crystal & space group & case & functional & remark & result \\
\hline
ScAl$_2$CNO & R$\bar{3}$m & uniaxially strained by +3% along [11$\bar{2}$0], zero transverse strain & r2SCAN & - & lowest optical phonon at the zone centre (negative if imaginary) 114.5 cm⁻¹ \\
La$_4$Sc & R$\bar{3}$m & pressurized to 0.5 GPa & PBEsol & - & lowest optical phonon at the zone centre (negative if imaginary) 31.03 cm⁻¹ \\
SrCa$_2$As$_2$ & P$\bar{3}$m1 & -1.2% (0001) biaxial strain & r2SCAN & - & lowest optical phonon at the zone centre (negative if imaginary) 98.23 cm⁻¹; mean electronic relative permittivity 6.393; long-wavelength refractive index (mean over directions) 2.528 \\
BaMn$_2$SbAs & I4mm & - & HSE06 & not the ground state; doubtful: it relaxed to a cell whose proportions differ from the given one's by over 8% & lowest optical phonon at the zone centre (negative if imaginary) 56.67 cm⁻¹ \\